compound	system	method	shortest In–N bond length [Å]	longest In-N bond distance [Å]	length of the In-O bond to the substrate [Å]	height above the topmost non-hydrogen atom of the adsorbate-free surface [Å]
hydroxyl-terminated α-Al₂O₃(0001) at a bridging OH coverage of 15.3 nm⁻²	In atom (bonded to 3 N, and to O of the surface) of intact adsorbed In(NMe2)3, θ = 0.73 nm⁻²	r²SCAN+rVV10	2.11	2.14	2.20	2.2